At the r2SCAN meta-GGA level, fluorine trapped by the nitrogen vacancy in NbN (P$\bar{6}$m2) (F next to 6 Nb and 8 N) shows a minimum F-Nb distance of 2.32 angstrom, a minimum F-N distance of 2.90 angstrom and a d(F–V_N) with the vacancy at the nearest ideal N site of 0.00 angstrom. At the RPBE//rev-vdW-DF2 level, the dissociation of adsorbed Pt(C$_2$H$_5$)F$_5$ into adsorbed Pt(C$_2$H$_4$)F$_5$ and H on Pt(111) (remark: this method puts whole depositions too far uphill) shows a ΔE$_{rxn}$ (species adsorbed separately) of 0.36 eV. According to r2SCAN meta-GGA, Pd migration by the interstitial mechanism in rutile GeO2 (P42/mnm) (path: the lowest for long-range travel along one line, charge 0) (remark: a rival form or path lies close; not checked against measurements) has an activation energy for migration under hydrostatic strain, volume change -1.5% of 0.221 eV, an activation energy for migration under hydrostatic strain, volume change +1.5% of 0.164 eV, a migration barrier E$_m$ (ε$_{biaxial}$ = -2%, (001) plane) of 0.442 eV, a migration barrier E$_m$ (ε$_{biaxial}$ = +2%, (001) plane) of 0.029 eV, a lowest migration barrier over all orientations with uniaxial stress along [100] giving -1% strain of 0.235 eV and a lowest migration barrier over all orientations with uniaxial stress along [100] giving +1% strain of 0.187 eV. At the ωB97M-V//ωB97X-D3(BJ) level, the gas-phase dissociative ionization e⁻ + Ir(NMe2)3 → Ir(NMe2)2 + NMe2⁺ (rearranged) + 2 e⁻ (remark: not checked against measurements) shows a thermochemical reaction threshold ΔE(0 K) of 8.65 eV. At the HSE06 hybrid DFT level, Al-site Ca neighboring Al-site Ge in α-Al$_2$O$_3$ (in its lowest form at each charge) (remark: the supercell may bias an open shell's anisotropy; not checked against measurements) shows an algebraically smallest eigenvalue of P$_{ij}$, the elastic dipole tensor, in the +1 charge state with E$_F$ at the valence-band edge (positive if the crystal expands) of 18.5 eV, a second-largest principal value of the elastic dipole tensor P$_{ij}$ at q = +1 with the Fermi level at the valence band edge (positive sign for expansion) of 22.3 eV and a largest principal elastic dipole component, q = +1, Fermi level referenced to and set at the VBM (positive sign for lattice dilation) of 25.1 eV. At the rev-vdW-DF2 level, an ordered monolayer of the carboxylic acid C9H18O2 (R-COOH → RCOO* + H*, R = octyl, H* on a surface anion) on bare rutile TiO2(110) (2.61 molecules per nm², 1 per cell) (remark: not checked against measurements; sensitive to the slab's thickness) shows an average reaction energy per adsorbate (uncoated surface and gas as reference, negative = favourable) of -2.21 eV and a reaction energy per unit area relative to the uncoated surface and gas-phase molecules (negative = favorable) of -5.8 eV/nm². At the HSE06-D3(BJ)//r2SCAN+rVV10 level, the etch step (*N)TiF3 + H2O(g) → *NH + TiF3(OH)(g) (H2O breaking the last Ti-N back bond; once the site has reacted with 2 HF; Ti in place of the reacting Si atom; the site also has a dative bond to *NH; the site also has a dative bond to *NH2) on β-Si$_3$N$_4$(0001) with NH$_2$ and NH coverages of 6.0 and 6.0 nm⁻² (1.50 nm² cell) (remark: the reference surface relaxed to a lower form) shows a theoretical E$_{gap}$ (thin slab, incl. surface states, before reaction) of 3.58 eV, a HOMO level of the slab before the etch step (E$_{vac}$ = 0) of -5.54 eV and a lowest unoccupied level of the slab relative to the vacuum level before reaction of -1.96 eV. At the rev-vdW-DF2 level, the surface reaction AlH$_3$Cl* → AlH$_2$Cl* + H* over η2-CuAl(001) (Al/Cu termination, b < c < a setting) (remark: this method puts whole depositions too far uphill) shows a ΔE$_{rxn}$ (species adsorbed separately) of 0.25 eV. At the r2SCAN+rVV10 level, V/Si(100)-p(2×2) (single adatom, clean surface with buckled dimers) (remark: this method missed its lab check on metal adatoms; may depend on the cell and k-mesh; functionals disagree on its spin; one such structure, met by chance) shows an adsorption energy from the free atom, once it has entered or rearranged the surface of -4.863 eV. According to rev-vdW-DF2 on r2SCAN+rVV10 geometries, the reaction Ge-Se + HF → Ge-F + H-Se of one molecule with one Ge-Se bond in amorphous GeSe (at one 2.37 Å bond picked for a low transition state, with the attacked Ge bonded to 2 Se and 2 Ge, and the leaving Se to 2 Ge at an angle of 113° to the bond) (remark: the same calculation in r2SCAN+rVV10 missed its lab check on reaction energies; a learned potential made the glass; the attacked bond doesn't fully break) has a product-state energy with the free molecule plus empty glass as the zero of energy (negative = more stable) of 0.08 eV. At the r2SCAN+rVV10//rev-vdW-DF2 level, SiBr3CH3 adsorbed on Si-terminated ZrSi2(021) (axes c < a < b) (remark: the same calculation in rev-vdW-DF2 missed its lab check) shows an energy of adsorption (negative = exothermic) of -0.51 eV and a formation energy w.r.t. CH$_4$(g) + SiH$_4$(g) + HBr(g) + H$_2$(g) of -2.86 eV. At the ωB97M-V//r2SCAN+rVV10 level, the reaction GeH4(g) → GeH3* + H* (dissociative adsorption; GeH3 goes to the N atom and H to the In atom) at two bonded surface atoms (bare In and bare N) on InN(11$\bar{2}$0) surface without adsorbates (1.40 nm² cell) (remark: not checked against measurements) shows an adsorption energy before reaction, E(adsorbed) − E(separated) of -0.54 eV and an energy of reaction, from isolated reactants to product of -1.71 eV. According to HISS, O-site S neighboring a Ga vacancy in beta-Ga$_2$O$_3$ (on the Ga site with 4 O neighbours at a mean 1.84 Å and the O site with 3 Ga neighbours at a mean 1.91 Å, net spin 0 μB at charge -1 and 1 μB at charge -2, in a metastable form at charge -1) (remark: the same atoms are lower as another defect; a lower electronic state was found; one charge is never the lowest (negative U); one vibration describes it poorly; such values missed their lab check) has a Huang–Rhys factor S for relaxation in charge state -1 from the geometry of charge state -2 of 40, a ħω_eff, charge state q = -1, along the -1/-2 configuration coordinate of 67 meV and a ħω_eff, charge state q = -2, along the -1/-2 configuration coordinate of 39 meV. According to ωB97X-D3(BJ), the gas-phase abstraction WH2Cp2 + Br → WHCp2 + HBr has a distance between the W and H atoms of the reacting bond in the first reactant of 1.70 angstrom, a Mayer bond index for the W-H bond that reacts in the first reactant of 0.90 and an atomic charge of W in the first reactant from Hirshfeld population analysis of 0.17 e. According to rev-vdW-DF2, the reaction WF$_6$* + H* → WF$_5$* + HF* on the W(110) surface (remark: this method missed its lab check; an adsorbed state has a lower form, perhaps behind a barrier; only an estimate, as no saddle converged; further bonds break past the saddle) has an activation energy relative to the separately adsorbed reactants of 0.77 eV. According to rev-vdW-DF2, Hf(NH)I$_3$* → HfI$_3$* + NH* on Hf/N-terminated HfN(100) (remark: this method missed its lab check; no saddle was found on the path) has an energy barrier of the proposed pathway from the adsorbed reactant of 2.53 eV. At the HSE06+D3(BJ) level, an O vacancy near the interface of amorphous Al$_2$O$_3$ on monolayer MoS$_2$ (3.7 Å into the amorphous Al2O3 from interface 1, at a site bonded to 3 Al) (remark: one site in one model; this method missed its lab check) shows an A$_{iso}$(27Al) of the atom with the highest spin population, q = +1 of 471.6 MHz. At the ωB97M-V//r2SCAN+rVV10 level, the reaction Zr(NH3)* + 4 F* → Zr vacancy + ZrF4(NH3)(g) at a top Zr atom (originally bonded to 6 F; already out on the surface, 6.4 Å from its lattice site) on m-ZrO$_2$($\bar{1}$11) fluorinated to 18.0 F per nm² (in a rebuilt form of the surface, 1.33 nm² cell) (remark: not checked against measurements; includes a rearrangement of the surface; the surface has many rebuilt forms, and lower ones may exist; the surface is metastable, as it has a lower form) shows a desorption energy of the etching product of 2.93 eV. According to r2SCAN meta-GGA, the H interstitial near the interfaces of a Hf$_{0.5}$Zr$_{0.5}$O$_2$/SiO$_2$/Si(001) gate stack (2.1 Å into the amorphous SiO2 from interface 2, the first interface of SiO2 with Hf0.5Zr0.5O2, bonded to 1 O at charge +1, bonded to 1 Hf at charge -1, Fermi level at the VBM of Si, against H2 molecules) (remark: one site in one model; not converged with the cell's size; not checked against measurements) has a formation energy, charge state +1 of 0.41 eV. According to rev-vdW-DF2, outward diffusion of H at the Ni/Si-terminated NiSi(010) surface (axes b < a < c, the most weakly bound atom of an adsorbed layer of 10.4 H atoms/nm² (6 per cell), with the others left on the surface, from its most stable site up to 2.15 Å deep to that on the surface) (remark: not checked against measurements) has an overall energy barrier without zero-point correction of 0.19 eV, a ZPE(TS) − ZPE(IS) of 0.02 eV and a pre-exponential factor k$_0$ of the rate coefficient at 300 °C of 8.8e+12 s⁻¹. At the r2SCAN on HSE06 geometries level, Ga-site In neighboring Ga-site Mn in wurtzite GaN (P6$_3$mc) (charge 0, spin 2, about Cs symmetry, nucleus: Ga with 4 N at 1.94 to 1.96 Å, 3.13 Å from the atom with the most spin, mean of 2 alike) (remark: the isotropic part lacks core polarization; in a test radical the isotropic part was over 25% off the all-electron value) shows a ⁶⁹Ga isotropic hyperfine coupling of 12.4 MHz and a dipolar hyperfine coupling T(⁶⁹Ga) (A∥ = A$_{iso}$ + 2T) of 0.72 MHz. At the harmonic transition-state theory on r2SCAN+rVV10//rev-vdW-DF2 level, the dissociation of adsorbed Rh(CH$_2$CHCH$_2$)$_3$ into adsorbed Rh(CH$_2$CHCH$_2$)$_2$(CH$_2$CHCH) and H on CH$_2$CHCH$_2$-precovered Rh(111) (1.9 CH$_2$CHCH$_2$ per nm²) (1.57 nm² cell) (remark: the same calculation in rev-vdW-DF2 missed its lab check on clean surfaces' barriers; the barrier may be far too high, as the path may not begin at the reactant's lowest pose; any barrier to entering the layer is left out; the slab's lower magnetic state isn't used; may be too fast, as any rise to the separated fragments isn't counted) shows a log10 of the reactive uptake coefficient at 300 °C, excluding site blocking by the layer of 0.0. At the GGA-PBEsol level, randomly placed Zn atoms on Mo sites in Mo (Im-3m) (12.0 per 100 lattice sites) shows a closest Zn···Zn contact of 2.61 angstrom, a minimum interatomic distance r$_{min}$ for Zn-Mo pairs of 2.66 angstrom and a closest Mo···Mo contact of 2.59 angstrom. According to r2SCAN meta-GGA, a dangling bond of N3≡Si• type near the Si$_3$N$_4$ interface with both polar faces of Al$_{0.25}$Ga$_{0.75}$N (1.0 Å into the amorphous Si3N4 from interface 2, the N face, (000-1), of Al0.25Ga0.75N against Si3N4, total charge 0, reaction: Si-H + HF → Si-F + H2) (remark: one path at one site in one model; not checked against measurements) has a forward energy barrier of 1.88 eV, an activation energy of the reverse reaction of 1.75 eV and an energy of the final state relative to the initial state of 0.13 eV.